Ce2Ir5B2 (R-3m), (0001) surface, same facet, different termination | PBE | surface energy per unit area 2.10 J/m^2
Ru: the Ru(0001) surface with 1 C, 2 N and 2 H added, structure 5b8991 | r²SCAN | energy relative to the starting structure -4.13 eV
Ce2ThO6 (I4/mmm) | r²SCAN | theoretical density 8.12 g/cm^3 | energy relative to the most stable decomposition products 8 meV/atom | E_coh 7.31 eV/atom
Ra3MgS3Br2 (P63/mcm) | r²SCAN | volume 29.8 Å³ per atom
IrGa3 (P63/mmc) | r²SCAN | volume 15.9 Å³ per atom
TlAs4O6Br (P6/mmm) | optB86b-vdW | magnetic moment 0.00 μB/atom
YGaF6 (R-3) | r2SCAN+rVV10 | magnetic moment 0.00 μB/atom
Li4OI2 (I4/mmm) | r2SCAN+D4 | magnetic moment 0.00 μB/atom
GaAs containing 10^16.5 Zn atoms/cm³, grown at 800 °C and anion richness 0.05 (0 = anion-poor, 1 = anion-rich) | VASP (PBEsol) | log₁₀ of the valence-band hole concentration in cm⁻³ 17.18 | log10 of the compensating charge concentration in cm⁻³ 12.37 | supersaturation Δμ -1.10 eV
Rb3Cu3As2 (I-43m) | HSE06 | theoretical direct band gap 1.07 eV
B1 BaO | an optimally tuned hybrid (PBE-based) | tuned amount of Fock exchange in the short range 22.8 % | spread Ω of the Wannier function used in the optimal tuning 1.78 Å²
layer of Ga19In17N36 10 nm thick containing calcium impurities | HSE06 multiphonon and radiative capture coefficients in Shockley-Read-Hall statistics | log10 SRH carrier lifetime -6.00 s